Computed values

Crystal	Functional	Remark	Shortest distance to an Ge atom at the most stable adsorption site [Å]	Δz from the clean surface's topmost atom, at the most stable binding site [Å]	Bader charge at the preferred adsorption site [e]	Adatom local spin magnetic moment, magnitude, by Hirshfeld analysis at the energetically most favourable site [Bohr magnetons]
one Rh adatom on Rh(111) with substitutional Ge at x = 0.25 in the first atomic layer	DFT (PBEsol)	the added element's arrangement is assumed	2.30	1.62	-0.14	0.00